Within DFT (r2SCAN), rock-salt calcium monotelluride (remark: without LO-TO splitting) is found to have a highest optical phonon frequency at Γ of 157 cm-1.
Within PET-MAD-S 1.6 (machine-learned potential), B1 lead(II) selenide (uniaxial strain ∥ [110]: +1.6%) (remark: without LO-TO splitting) is found to have a highest optical phonon frequency at Γ of 46 cm-1. Experimentally, unstrained PbSe (NaCl type, Fm-3m) has a zone-centre TO phonon of 44 cm⁻¹ (77 K).
Within PET-MAD-S 1.6 (machine-learned potential), scandium orthoaluminate (ScAlO₃) [R3c, No. 161] (pressurized to 2.5 GPa) (remark: without LO-TO splitting) is found to have a highest optical phonon frequency at Γ of 740 cm-1.
perovskite caesium cadmium fluoride (-2% (001) biaxial strain) was studied in DFT (PBEsol) (remark: without LO-TO splitting), where its highest optical phonon frequency at Γ equals 438 cm-1.